| crystal | space group | case | theory | remark | result |
|---|---|---|---|---|---|
| rhombohedral BiFeO$_{3}$ | R3c | start: r²SCAN | G0W0@r²SCAN | - | fundamental gap from single-shot GW on top of r²SCAN 2.86 eV; G0W0/r2SCAN lowest spin-allowed direct bandgap 2.95 eV; spin splitting of the conduction band edge (r2SCAN+G0W0) 0.00 eV; spin splitting ΔE$_{VBM}$ (G₀W₀/r²SCAN) 0.00 eV |
| Pt$_{3}$Cu$_{2}$ZnH$_{2}$ | P4/mmm | - | GGA-PBEsol | - | magnetic moment per atom 0.00 μ_B/atom |
| KVCl$_{6}$ | C2/c | - | r²SCAN+rVV10 | - | K$_{0}$ 19 GPa |
| (311)-oriented Pd$_{3}$Se$_{4}$ surface | Fd$\bar{3}$m | - | r²SCAN+rVV10 | - | surface energy σ 0.81 J/m² |
| Si3As4O12 | C2 | (20-3) surface | r²SCAN+rVV10 | - | surface energy σ 1.21 J/m² |
| rock-salt LuBi | Fm-3m | - | r²SCAN+rVV10 | - | K$_{0}$ 63 GPa |
| (116)-oriented AgP$_{3}$ surface | I$\bar{4}$2d | - | r²SCAN | may be polar | surface energy σ 0.53 J/m² |
| Mg$_{4}$Ni$_{6}$Ge$_{2}$AsO$_{16}$ | R$\bar{3}$m | - | r²SCAN+U | - | K$_{0}$ 170 GPa |
| GaGeSi3As | P212121 | - | r²SCANh | - | static dielectric constant 11.6 |
| Cu$_{2}$TaNbO$_{6}$ | C2/m | - | r²SCAN+U | - | magnetic moment per atom 0.00 μ_B/atom |
| (010)-oriented TiSn$_{9}$O$_{20}$ surface | C2/m | - | r²SCAN | - | surface energy σ 1.26 J/m² |
| TlIO$_{3}$ | R3m | - | G0W0@r²SCAN (with r²SCAN's spin-orbit coupling added) | - | computed direct QP gap (G₀W₀+SOC) 4.16 eV; computed energy difference between the lowest direct and fundamental quasiparticle gaps (G₀W₀ including spin–orbit coupling) 0.00 eV |
| Hf2IrAl3 | R-3m | - | Meep, on r²SCAN | - | dense L/S contrast of the mask 95.5 %; mask-induced best-focus difference between two pitches 6.3 nm |
| LaGaGeO$_{5}$ | Pbam | wavelength: 193, thickness: 1200, diameter: 40, bias: 3, gap: HSE06, bands: semilocal | a photodiode's simulation (drift-diffusion, with HSE06's gap and AMSET on r²SCAN's bands) | - | bandwidth (BW) as a photodiode 14.03 GHz; quantum efficiency at a wavelength of 193 nm 100 %; η × f$_{3dB}$ 14.03 GHz; saturation current density J$_{sat}$ 2441.2 A/cm² |
| GaB2 | P6/mmm | - | r²SCAN | - | magnetic moment per atom 0.00 μ_B/atom |
| Ir$_{3}$InB | Pm$\bar{3}$m | - | r²SCAN | - | heat of formation -0.13 eV atom⁻¹ |